Calculated properties

monoclinic KFeSeS (Cc, #9)
functional: r2SCAN+rVV10
density: 3.34 g/cm³
energy above competing phases: 1 meV/atom
cohesive energy: 3.88 eV/atom

monoclinic ScGe₃As₅ (C2/m, #12)
functional: r2SCAN+rVV10
net moment: 0.00 μB per atom

monoclinic CdInBiTe (P2/m, #10), start: HSE06
functional: G0W0 from HSE06 with spin-orbit coupling
margin of the class by G0W0: 0.63 eV
inversion energy by G0W0 (negative if inverted): 0.63 eV
lasting inversion energy by G0W0: 0.63 eV

monoclinic GaMoO₄ (C2/m, #12)
functional: DFT (r2SCAN)
bulk modulus: 243 GPa

hexagonal V₂ZnN (P6₃/mmc, #194), spin-unpolarized
functional: DFT (r2SCAN)
energy of formation: -0.75 eV per atom

tetragonal HfTe (I4₁md, #109), (110) surface
functional: DFT (r2SCAN)
surface energy: 1.09 J/m²

orthorhombic HfTaN₃ (Ibca, #73)
functional: DFT (r2SCAN)
net moment: 0.00 μB per atom

CaMn2Ge2H (P4/mmm), (001) surface
functional: DFT (r2SCAN)
surface energy: 1.11 J/m²

rhombohedral PdSnF₆ (R3̄, #148)
functional: derived from VASP (r2SCAN) and from the RPA on formation and cohesion (on r2SCAN's orbitals)
excess of the RPA's formation energy over the functional's: 0.12 eV per atom

orthorhombic YMgRh₂IrZn (Cmc2₁, #36)
functional: DFT (r2SCAN)
net moment: 0.00 μB per atom

CuNiCoSnS4 (P21)
functional: r2SCAN+rVV10
calculated band gap: 0.00 eV

monoclinic Ca₃DyAlTi₃O₁₂ (Pc, #7)
functional: B3LYP
remark: 4f levels left out
calculated band gap: 4.69 eV

W3Re2B4C3 (P3m1)
functional: DFT (r2SCAN)
volume: 9.8 Å³ per atom

wurtzite InSb (P6₃mc, #186)
functional: hybrid DFT (HSE06)
calculated least direct gap: 0.37 eV
experiment: InSb (zincblende, F-43m): band gap 0.18 eV (298 K)

cubic CdMn₃O₄ (P4̄3m, #215)
functional: r2SCAN+U
bulk modulus: 115 GPa

Ba2(SO5)(SO3) (Pm), (110) surface
functional: DFT (r2SCAN)
surface energy: 0.26 J/m²